Simulation summary

defect chalcopyrite ZnAl2Se4 by r2SCAN -> relative energy E_rel (reference: P-42m structure) -10.04 meV per atom
cubic Al2 Te4 Zn1 [Fd-3m] by r2SCAN -> relative energy E_rel (reference: P-42m structure) 80.63 meV per atom